Computed values

thermal ALD recipe for PtSi (pulse order: PtF<sub>6</sub>, Si<sub>2</sub>H<sub>6</sub>) on PtSi(011) with Si surface termination (b < a < c cell), doses: 10 Pa for 2 s then 100 Pa for 10 s, with 5 s purges
functional: a mean-field microkinetic model on optB88-vdW//rev-vdW-DF2 (worse than guessing on published processes)
remark: this model missed its lab check; some by-products' volatility is assumed; saturation is unsure, as dense layers rebuild the surface; self-limited growth, off the film's composition
net growth per cycle (GPC) of Pt at 100 °C: 4.7 atoms/nm²
net growth per cycle (GPC) of Si at 100 °C: 0.66 atoms/nm²